Calculated properties

When a sheet of SnCu2Br6 (R-3) (1-layer-thick film) is calculated with rVV10, the electron affinity is 5.96 eV.
We ran DFT (LDA) on a sheet of Sn2HfS6 (P-31m) (layer count 2) and found that its electron affinity is 6.11 eV.
We ran HSE12 on the (001) surface of YAP (yttrium orthoaluminate) (film thickness 5.2 Å) and found that its electron affinity is 1.59 eV.
When the (110) surface of strontium metavanadate (SrV2O6) (C2/m) (film thickness 10.0 Å) is calculated with DFT-PBEsol (remark: doubtful: this method may have relaxed the cell to another structure than the given one), the electron affinity is 4.09 eV.
We ran DFT (LDA) on the (010) ordered Cd0.8Hg0.2S0.8Te0.2 surface (Imm2) (film thickness 8.5 Å) and found that its electron affinity is 4.54 eV.
We ran DFT-HSE06 on the (010) surface of Sc3NO3 (P21/m) (7.8 Å film) and found that its electron affinity is 2.37 eV.
We ran DFT (LDA) on a sheet of GaTaOCl4 (C2) (1-layer-thick film) and found that its electron affinity is 5.33 eV.
We ran DFT-PBEsol on the (100) surface of YInO3 (Pnma) (11.6 Å film) and found that its electron affinity is 3.91 eV.